DFT results

When ordered Sn1.5Ge1.5N4 [Pm, monoclinic] (+2.25% biaxial strain parallel to (100)) is calculated with SevenNet-l3i5+D3(BJ) (machine-learned potential), the volume is 14.9 Å³ per atom.